We ran HSE06 hybrid DFT on the (010) triclinic AlInSe2 surface in P-1 (15.1 Å film) (remark: doubtful: it includes the strain energy of another functional's geometry) and found that its specific surface energy is 0.11 J/m^2.
We ran DFT-LDA on the (100) tetragonal GaIn4Hf2 surface in P4/mbm (15.0 Å film) (remark: doubtful: it includes the strain energy of another functional's geometry) and found that its specific surface energy is 1.60 J/m^2.
We ran PET-MAD-S 1.6 (machine-learned potential) on the (010) monoclinic Pb3S2Se surface in P2_1/m (8.4 Å film) and found that its specific surface energy is 0.28 J/m^2.
When the (100) tetragonal USbSe surface in P4/nmm (8.2 Å film) is calculated with MACE-MPA-0 (machine-learned potential), the specific surface energy is 0.70 J/m^2.